GFN1-xTB (tight binding) gives orthorhombic Ga2AlAs3 (gallium aluminum arsenide) (space group Imm2) (-1% equibiaxial strain in (001)) a lowest q = 0 optical phonon frequency ν_opt (minus sign if imaginary) of 59.10 1/cm.
PBE+D3(BJ) predicts that trigonal SnGeSe4 (space group P-3m1) (+2% equibiaxial strain in (0001)) has a density of states within about 0.2 eV of the Fermi energy of 0.203 states/eV per atom, an E_strained − E_unstrained of 5.947 meV atom⁻¹ and a mean biaxial stress (tension positive) of 1.875 GPa.